Calculated properties

DFT-LDA predicts that Ti₈N₅ (space group P4̄m2) has a DOS within ~0.4 eV of EF of 0.578 states/eV per atom.
GGA-PBE predicts that Al₂GaIn₃N₆ (space group P3m1) (-0.8% strain applied along the [112̄0] axis) has an E(ε) − E(0) of 0.547 meV atom⁻¹ and a σ_uniaxial (tensile > 0) of -1.563 GPa.
r²SCAN predicts that ReVO₄ (space group Cmcm) has a highest spin moment of any atom of 1.700 μB.
GGA-PBEsol predicts that Li2TaNbO6 (space group R-3) (+0.8% biaxial strain in the (0001) plane) has a calculated bandgap energy of 2.8 eV.